Simulation summary

## stepped Ru(10-15) with one top-plane Ru atom replaced by Ta
BEEF-vdW on rescaled rev-vdW-DF2 geometries results
remark: the same calculation in rev-vdW-DF2 missed its lab check on pure metals
Ta-for-Ru substitution energy vs. solid tantalum and ruthenium: -0.79 eV
segregation energy E_seg with respect to the same type of site at a depth of 3.9 Å (negative if this site is favoured): 0.12 eV

## Nb3B4 (Immm), r2SCAN structure, axes a < b < c
r2SCAN + spin-orbit coupling results
ballistic conductance per unit area across the (111) plane: 0.725 ×10¹⁵ S/m²

## gaseous CI2, name: diiodomethylene
ωB97M-V//ωB97X-D3(BJ) results
remark: not checked against measurements
vertical first electron affinity: 1.89 eV
EA_ad: 2.21 eV
vertical detachment energy of the anion: 2.42 eV

## Si(CH3)3(N(C(CH3)(NCH3))(CH3))(ads) on copper (111)
detailed balance with unit sticking on optB88-vdW//rev-vdW-DF2 results
remark: the same calculation in rev-vdW-DF2 missed its lab check on binding energies
log10 of the desorption rate constant in s⁻¹ at 200 °C: 7.7
log10 of the desorption rate constant in s⁻¹ at 300 °C: 9.6
log10 of the desorption rate constant in s⁻¹ at 400 °C: 11.0

## MoSi2 (I4/mmm, tetragonal), freestanding 1.17-nm-thick (001)-oriented thin film, 9-atomic-layer slab, Si-terminated on both sides, unrelaxed spacing of 1.29 Å to the subsurface Mo layer, ordered H adlayer of 9.7 atoms/nm² on the top surface
PBEsol on rescaled r2SCAN geometries results
Fermi-level DOS normalized per conductor atom: 0.501 states/(eV atom)

## gas-phase reaction SeMe(NEtMe) → SeMe + NEtMe
r2SCAN-D4//PBE0-D3(BJ) results
remark: not checked against measurements
enthalpy of bond dissociation at 298 K: 178.2 kJ mol⁻¹

## Si3≡Si• dangling bond near the SiO2/Si(001) interface, model 3, 0.8 Å into the Si from interface 2, total charge +1, reaction: Si-H + H in a bond of the channel → bare Si + H2
r2SCAN + transition-state theory with a kT/h prefactor results
remark: one path at one site in one model; the H2 is bound to the site; the reactants have a lower arrangement; the same calculation in HSE06 missed its lab check
base-10 logarithm of the zero-point-corrected forward rate in s⁻¹ at 125 °C: 3.3
base-10 logarithm of the zero-point-corrected forward rate in s⁻¹ at 400 °C: 7.4

## freestanding HfO2 membrane with (011) faces and 8 cation layers, derived from the monoclinic P21/c polymorph, 2 O replaced by 2 F apiece on each surface per 37 Å² cell
LDA on r2SCAN+rVV10 geometries results
remark: not checked against measurements
specific surface energy (mean of both faces, relative to the crystal and free HF and H2O at 0 K): -0.38 J m-2
formation energy relative to bulk monoclinic P21/c and gas-phase HF and H2O at 0 K: -109.4 meV per cation
oxygen-to-fluorine substitution energy of the bare film per O replaced by 2 F (reactant HF, byproduct H2O, negative if favorable): -2.569 eV
magnitude of the vacuum potential step across the slab: 0.00 eV

## HfF4(100) slab, reaction Hf* + 4 F* + 3 Zn(C2H5)2(g) → Hf vacancy + HfF(C2H5)3(g) + 3 ZnF(C2H5)(g) at a top Hf atom (originally bonded to 6 F), cell area 1.52 nm²
rev-vdW-DF2//r2SCAN+rVV10 results
remark: r2SCAN+rVV10 missed its lab check on which materials etch
overall ΔE per removed atom: 6.18 eV

## C2H4 adsorbed on Si-terminated C54-TiSi2(111)
RPBE//rev-vdW-DF2 results
remark: the same calculation in rev-vdW-DF2 missed its lab check
adsorption energy, with more negative values meaning stronger binding: -0.13 eV
ΔEf [CH4(g)/H2(g) reference]: 2.29 eV

## α-quartz SiO2 (P3221), interstitial Fe, net spin 3 μB at charge +1 and 4 μB at charge 0, in a metastable form at charge 0
HISS results
remark: the carrier changes its orbital on the way; from an extrapolated curve; such barriers missed their lab check, and real ones can be far lower
Marcus-theory energy barrier to electron capture, initial charge +1: 0.19 eV
activation barrier for capture of a hole at charge 0, Marcus model: 2.23 eV

## Si(110) surface with all other surface sites capped by H, reaction CH3* + H* → CH4(g) (recombinative desorption) at two bonded surface atoms (Si-CH3 and Ge-H), surface supercell of 1.25 nm²
r2SCAN+rVV10 results
transition-state interatomic distance of the C–H bond made in the reaction: 1.46 Å
R(Si-C) in the transition-state geometry, bond broken: 2.10 Å
R(Ge-H) in the transition-state geometry, bond broken: 1.95 Å
lower bound on the imaginary frequency of the transition state: 1186 cm^-1

## gas-phase ion-pair formation e⁻ + GaMe2(OPh) → GaMe2⁺ + OPh⁻ + e⁻
PBE0-D3(BJ)//ωB97X-D3(BJ) results
remark: not checked against measurements
0 K thermochemical limit for the reaction: 7.09 eV

## gaseous AsH(iPr), name: hydrido(isopropyl)arsenic
ωB97M-V//ωB97X-D3(BJ) results
As 4p component of the MO emptied upon vertical ionization: 95 %
root-mean-square (RMS) radius of the orbital from which the electron is removed in vertical ionization: 1.6 Å

## O2 adsorbed on hydroxylated hexagonal La2O3(0001), with 10.0 OH per nm², coverage 0.83 per nm², intact
rev-vdW-DF2//r2SCAN+rVV10 results
remark: not checked against measurements; one of several forms of this termination; the surface is metastable, as it has a lower form
Ead (negative values indicate attraction to the surface): -0.19 eV

## beta-Si3N4, P_N, 3-fold Si-coordinated N site, mean distance 1.74 Å, total magnetic moment 1 μB for q = -1 and 0 μB for q = -2, metastable configuration for q = -2
DD-r2SCAN results
remark: one charge is never the lowest (negative U)
mass-weighted atomic displacement between the relaxed -1 and -2 charge states: 2.50 amu^½ Å
largest atomic displacement between the -1 and -2 charge states: 0.25 Å

## the gas-phase ligand exchange HfF4 + AlI3 → HfF3I + AlFI2
ωB97M-V//ωB97X-D3(BJ) results
remark: not checked against measurements
enthalpy change from reactants to products at 298 K: 4.6 kJ mol⁻¹
Gibbs free energy of the products relative to the reactants at 100 °C and 1 bar: -4.1 kJ mol⁻¹
Gibbs free energy of the products relative to the reactants at 200 °C and 1 bar: -6.6 kJ mol⁻¹
Gibbs free energy of the products relative to the reactants at 300 °C and 1 bar: -9.0 kJ mol⁻¹
Gibbs free energy of the products relative to the reactants at 400 °C and 1 bar: -11.4 kJ mol⁻¹

## Si(001)-supported HfO2/SiO2 containing Al dopants, Al atom (bonded to 4 O at 1.70 to 1.85 Å; 0.6 Å into the amorphous HfO2 from the SiO2/HfO2 interface nearest the channel's upper face) in a stack
HSE06 ΔSCF results
remark: atoms' shifts narrowly missed their lab check; one small model of the interface
depth of the Al 2p core level below the Si valence band maximum, calibrated using one measured XPS peak: 75.29 eV

## InGaZnO4 (amorphous, quench rate = 270 K/ps), In atom (neighbours O at 2.07, 2.13, 2.21, 2.29, 2.39 and 2.51 Å; nearest metal Ga at 3.08 Å; 4.06 Å from the defect) at an O vacancy (charge +1; the missing O was bonded to 2 In and 1 Ga; nearest metals Ga at 1.3 Å, In at 2.3 Å, In at 3.0 Å, Zn at 3.1 Å and Zn at 3.6 Å)
LAK on r2SCAN geometries results
remark: not checked against measurements; a learned potential made the glass; it may ionize in a larger cell; the isotropic part lacks core polarization; this form is never the stable one in HSE06
¹¹⁵In Fermi contact hyperfine coupling: 194 MHz
weakest principal hyperfine coupling to the indium-115 nucleus: 191 MHz
principal hyperfine parameter Aii of ¹¹⁵In (second largest in magnitude): 192 MHz
strongest principal hyperfine coupling to the indium-115 nucleus: 198 MHz

## homogeneous gas reaction in which HfF4 and Al(CH3)3 swap ligands to yield Hf(CH3)F3 and Al(CH3)2F
ωB97X-D3(BJ) results
R_Hf–F (reacting bond in reactant 1): 1.90 Å
first-reactant Mayer bond order for the Hf–F bond that undergoes reaction: 0.98
Hf Hirshfeld charge (first reactant): 1.07 e
second reactant's reacting Al–C bond length: 1.96 Å
MBO of the reacting Al–C bond in reactant 2: 1.05
Hirshfeld charge at the Al center of the second reactant: 0.59 e

## adsorbed RhH(PF3)4 on Al/Rh-terminated RhAl(110)
RPBE//rev-vdW-DF2 results
remark: the same calculation in rev-vdW-DF2 missed its lab check
adsorption energy, with more negative values meaning stronger binding: 0.34 eV
formation energy taking Rh(s), HF(g), PH3(g) and H2(g) as the reference states: -5.26 eV

## m-ZrO2, Fe_i
r2SCAN with HSE06 band edges results
remark: a lower state may be missing
no-phonon line energy for electron trapping by the defect in charge state +3: 3.03 eV
E_rel (e⁻ capture at q = +3): 0.83 eV
⟨ħω⟩ (e⁻ capture, initial q = +3): 69 meV
lower bound on the Huang–Rhys factor S for electron capture in charge state +3: 12.1
classical CC-diagram barrier to nonradiative electron trapping by a defect of charge +3: 1.47 eV
emission FWHM at 300 K for electron capture in charge state +3: 0.60 eV

## zinc blende ZnO doped with 4.17% Sr on the cation sites, cell and ions relaxed to zero stress, single Zn46Sr2O48 SQS cell
HSE06 on r2SCAN+rVV10 geometries results
remark: not checked against measurements
relative energy (wurtzite phase = 0): 25.2 meV per formula unit

## gaseous Y(SH), name: (sulfanyl)yttrium
ωB97X-D3(BJ) results
zero-point energy EZP: 0.215 eV